First-principles data

tetragonal RuCoTiSc (space group P4mm, #99) by r2SCAN meta-GGA → wavelength (dip in reflectance) 660 nm, reflectance (dip in reflectance) 50 %
Ag7Al2 (space group P-3m1) by r2SCAN meta-GGA → states at the Fermi level per eV per atom of its element (Ag 4d) 0.052, states at the Fermi level per eV per atom of its element (Al 3p) 0.53
monoclinic Bi4P6S18 (space group P2_1/c, #14) by HSE06 hybrid DFT → theoretical band gap 2.46 eV
rhombohedral TlK2SbI6 (space group R3, #146) by r2SCAN+rVV10 → theoretical least direct gap 1.71 eV, theoretical band gap with spin-orbit coupling 1.22 eV
rhombohedral FeLaSi2 (space group R-3m, #166) by r2SCAN meta-GGA → net magnetic moment 0.00 μB per atom
cubic CdPo (space group F-43m, #216) by r2SCAN+rVV10 → states at the Fermi level per eV per atom of its element (Cd 4d) 0.00, states at the Fermi level per eV per atom of its element (Po 6p) 0.005
rhombohedral ScBiF6 (space group R-3, #148) by r2SCAN shifted to the HSE06 gap+SOC → refractive index at long wavelengths 1.57, electronic permittivity 2.45, refractive index at 589 nm 1.59, birefringence at long wavelengths 0.006, birefringence at 589 nm 0.006, Abbe number 38
Ni4Rh5 (space group I4/mmm) by r2SCAN meta-GGA → absorption of a small sphere in water (400 to 700 nm) 9.2 μm²/μm³, absorption of a small sphere in water (700 to 1350 nm) 2.4 μm²/μm³
orthorhombic NiGe2P3 (space group Imm2, #44) by r2SCAN meta-GGA → absorption of a small sphere in water (400 to 700 nm) 9.6 μm²/μm³, absorption of a small sphere in water (700 to 1350 nm) 7.6 μm²/μm³
monoclinic Ca2GeSi2 (space group C2/m, #12) by r2SCAN meta-GGA → plasma frequency 2.27 eV, rms Fermi velocity 4.24 ×10⁵ m/s, resistivity times mean free path 44.6 ×10⁻¹⁶ Ω m², lowest plasma frequency 1.62 eV, highest plasma frequency 3.02 eV, resistivity times mean free path along best axis 28.0 ×10⁻¹⁶ Ω m²
triclinic Mo6Th2SrK2O24 (space group P-1, #2) by r2SCAN meta-GGA → electrons per atom (filled shells, Mo 4d) 3.3, band centre from the valence band top (filled shells, Mo 4d) -4.13 eV, electrons per atom (filled shells, O 2p) 4.8, band centre from the valence band top (filled shells, O 2p) -2.30 eV
monoclinic BaO2F (space group Cm, #8) by HSE06 hybrid DFT → theoretical least direct gap 2.19 eV
monoclinic TiCr2Li2S6 (space group C2/m, #12) by r2SCAN meta-GGA → nearest neighbours (Cr–S) 2.41 Å, nearest neighbours (Ti–S) 2.43 Å, nearest neighbours (Li–S) 2.59 Å
tetragonal Ni2SrP2 (space group I4/mmm, #139) by r2SCAN meta-GGA → resistivity times mean free path along worst axis 26.5 ×10⁻¹⁶ Ω m²
orthorhombic In2MgSrBa2 (space group Pmc2_1, #26) by r2SCAN meta-GGA → volume 37.7 Å³ per atom
monoclinic Bi4Zn2Ca3 (space group C2/m, #12) by r2SCAN+rVV10 → elastic constant (C44) 31.8 GPa, elastic constant (C55) 23.7 GPa, elastic constant (C66) 19.5 GPa, elastic constant (C15) 5.1 GPa, elastic constant (C25) -1.6 GPa, elastic constant (C35) 1.3 GPa